First-principles data

With GGA-PBEsol, we obtain for the point defect Cd_Al in AuAl [Cmcm, no. 63] (substitution level 1/12) a substitution energy of 0.63 eV.